Computed values

When Ti2NbC (space group C2/m) is calculated with r2SCAN (remark: without LO-TO splitting), the top optical phonon is 644 cm-1.
When Heusler ScPt2Al is calculated with r2SCAN (remark: has imaginary modes; without LO-TO splitting), the top optical phonon is 281 cm-1.
We ran r2SCAN+rVV10 on Sr2Ca2Sb2S (space group I4/mmm) (remark: without LO-TO splitting) and found that its top optical phonon is 419 cm-1.
We ran r2SCAN on trigonal F9 Ga1 Sc2 (space group P-3m1) (remark: without LO-TO splitting) and found that its top optical phonon is 678 cm-1.
When orthorhombic Ba2 Ge1 S5 Y1 (space group Cmc21) is calculated with r2SCAN+rVV10 (remark: has imaginary modes; without LO-TO splitting), the top optical phonon is 364 cm-1.
We ran r2SCAN on CaSi2O5 (space group P-1) (remark: without LO-TO splitting) and found that its top optical phonon is 1067 cm-1.
When tetragonal Si1 Ti3 (space group P42/n) is calculated with r2SCAN (remark: without LO-TO splitting), the top optical phonon is 400 cm-1.
When Sr3OsO6 (space group P-1) is calculated with r2SCAN (remark: has imaginary modes; without LO-TO splitting), the top optical phonon is 768 cm-1.
We ran r2SCAN+U on orthorhombic Bi2 Cr2 Ga2 O9 (space group Pbam) (remark: has imaginary modes; without LO-TO splitting) and found that its top optical phonon is 864 cm-1.
We ran r2SCAN+U on trigonal Ge1 Mn1 O6 Te1 (space group P-31c) (remark: without LO-TO splitting) and found that its top optical phonon is 736 cm-1.
When orthorhombic antiperovskite Ca3AsN is calculated with r2SCAN (remark: without LO-TO splitting), the top optical phonon is 501 cm-1.
When Sc2Te3 (space group Immm) is calculated with r2SCAN+rVV10 (remark: without LO-TO splitting), the top optical phonon is 243 cm-1.